## MgHfO₃ (R3c, #161)
r2SCAN results
net spin moment: 0.00 μB per atom

## Ba₂Sr₃NiCu₄ (Cmcm, #63)
r2SCAN results
net spin moment: 0.00 μB per atom

## Cu₂CdO₄ (I4₁/a, #88)
r2SCAN results
net spin moment: 0.00 μB per atom

## Au4In3Sb3 (P3m1)
r2SCAN results
net spin moment: 0.00 μB per atom

## CsTa3O6 (R-3)
r2SCAN+rVV10 results
net spin moment: 0.00 μB per atom

## YAl₂₆B₅₄ (P6/mmm, #191)
r2SCAN results
net spin moment: 0.00 μB per atom

## Ba₃SrTe₂Se₂ (Pm, #6)
r2SCAN+rVV10 results
net spin moment: 0.00 μB per atom

## TlCa₂₃Zr₃TaO₃₂ (Fmm2, #42)
r2SCAN0 results
net spin moment: 0.00 μB per atom

## Ca₃MgTeSe₃ (P4/mmm, #123)
r2SCAN+rVV10 results
net spin moment: 0.00 μB per atom

## ScInB (P3̄m1, #164)
r2SCAN+rVV10 results
net spin moment: 0.12 μB per atom

## PdGeAs (P2₁3, #198)
r2SCAN results
net spin moment: 0.00 μB per atom

## BaHf₆N₉ (P1̄, #2)
r2SCAN results
net spin moment: 0.00 μB per atom

## NiPdSi (Pnma, #62)
r2SCAN results
net spin moment: 0.00 μB per atom

## TiB₄ (P6/mmm, #191)
r2SCAN results
net spin moment: 0.00 μB per atom

## PrAsS (Pnma, #62)
r2SCAN+rVV10 results
remark: 4f moments left out
net spin moment: 0.00 μB per atom

## Rb2PtSnSe4 (I4/mcm)
r2SCAN+rVV10 results
net spin moment: 0.00 μB per atom

## In8CAs7S31F (P1)
r2SCAN+rVV10 results
net spin moment: 0.00 μB per atom

## Sr₇Cu₁₆HgO₂₄ (Pmm2, #25)
r2SCAN+U results
net spin moment: 0.00 μB per atom

## Nb₇Ir₂₂Zn₇ (C2/m, #12)
r2SCAN results
net spin moment: 0.00 μB per atom

## Li2TaAl (P4mm)
r2SCAN results
net spin moment: 0.00 μB per atom

## β-GaSe
HSE06+D3 results
net spin moment: 0.00 μB per atom

## LaBO3 (P213)
r2SCAN results
net spin moment: 0.00 μB per atom

## LiAs (P3₂21, #154)
r2SCAN results
net spin moment: 0.00 μB per atom

## Mn₁₅FeV₄N₂₀ (P4/m, #83)
r2SCAN results
net spin moment: 0.20 μB per atom